Computed values

Ga4InP2As3 (R3m, #160), (0001)-plane biaxial strain: +2.4%, cell clamped out of plane by DFT (PBEsol) (remark: without LO-TO splitting) → ω_max(Γ) 351 cm^-1
MoCd4 (Im-3m), on the lattice of MoIn4 by WC → DOS near EF (about ±0.2 eV) 0.705 states/eV per atom, spin polarization around the Fermi energy -44.99 %, maximum local spin moment 1.696 μB
orthorhombic OsB2 (Pmmn) by rev-vdW-DF2 → DOS near EF (about ±0.2 eV) 0.204 states/eV per atom
ordered SnS1.5Se0.5 (P-3m1, #164) by optPBE-vdW → ΔHf -0.46 eV/atom
Ca2LiNSe (P4/mmm, #123) by r2SCAN meta-GGA → hole effective mass mh* harmonically averaged over directions 0.457 m_0
CaIrO3-type magnesium metasilicate, uniaxial ε_[010] = +2%, ε⊥ = 0 by DD-r²SCANH → theoretical minimum direct band gap 8.729 eV [lab value: unstrained MgSiO3 (enstatite, Pbca): band gap = 8.8 eV (300 K, normal-incidence specular reflectance)]
SnTa2 (I4/mmm, #139) by HSE06 hybrid DFT → volume 18.9 Å³ per atom
SnInMg6 (P-6m2, #187) by r2SCAN meta-GGA → bulk resistivity at room temperature 14.3 μΩ-cm
BeCd3SeTe3 (Cm) by PET-OMAD-S (machine-learned potential) → volume 29.3 Å³ per atom
ZrTl2F6 (P-3m1, #164) by r2SCAN meta-GGA → static dielectric constant ε0 27.7
Sn2Cu2Sr (C2/m, #12), -1% strain applied along the [001] axis by DFT (PBEsol) → theoretical band gap Eg 0.00 eV
NiCo4 (Immm, #71) by EAM (force field) → volume 11.1 Å³ per atom